Calculated properties

## SnPtSe4 (space group P2/m)
GGA-PBEsol results
remark: doubtful: it includes the strain energy of another functional's geometry
formation enthalpy: -0.40 eV per atom

## NiSO (space group R3m)
rev-vdW-DF2 results
formation enthalpy: -0.49 eV per atom

## L12 Ag3Mg
PET-OMAD-S (machine-learned potential) results
formation enthalpy: -0.16 eV per atom

## SnSb2Te4 (space group R-3m)
PET-OMAD-S (machine-learned potential) results
remark: doubtful: it includes the strain energy of another functional's geometry
formation enthalpy: -0.17 eV per atom
expt.: formation enthalpy = -140.4 kJ/mol (298 K, EMF)

## Pb7La3 (space group Cmmm)
r²SCAN results
formation enthalpy: -0.64 eV per atom

## Ga2Te5 (space group I4/m)
r²SCAN results
remark: doubtful: it includes the strain energy of another functional's geometry
formation enthalpy: -0.29 eV per atom

## ordered Zr0.5Ti0.5Se2 (space group P2/m)
PET-OMat-S (machine-learned potential) results
remark: doubtful: it includes the strain energy of another functional's geometry
formation enthalpy: -1.19 eV per atom

## SnGeTeSe (space group Cm)
GGA-PBE results
formation enthalpy: -0.27 eV per atom

## Pt4GeSi3 (space group Pm)
revTPSS results
remark: doubtful: it includes the strain energy of another functional's geometry
formation enthalpy: -0.63 eV per atom

## BiTl2AsCl8 (space group Immm)
LDA results
remark: doubtful: it includes the strain energy of another functional's geometry
formation enthalpy: -0.96 eV per atom

## AlSc2N3 (space group C2/m)
GGA-PBE results
remark: doubtful: it includes the strain energy of another functional's geometry
formation enthalpy: -1.56 eV per atom

## Ge3N4 (space group P31c)
GGA-PBE results
remark: doubtful: it includes the strain energy of another functional's geometry
formation enthalpy: -0.04 eV per atom
expt.: Ge3N4 (phase not stated): formation enthalpy = -65.3 kJ/mol (298 K)

## I-WCu2S4
PBE+D3(BJ) results
formation enthalpy: -0.46 eV per atom

## alpha-LiGaO2 (space group R-3m)
GGA-PBE results
remark: doubtful: it includes the strain energy of another functional's geometry
formation enthalpy: -1.94 eV per atom

## Ta2Nb2As3P (space group P1)
LAK results
remark: doubtful: it includes the strain energy of another functional's geometry
formation enthalpy: -0.69 eV per atom

## BAs (space group P63/mmc), sheet, 1 layer
rev-vdW-DF2 results
formation enthalpy: 0.51 eV per atom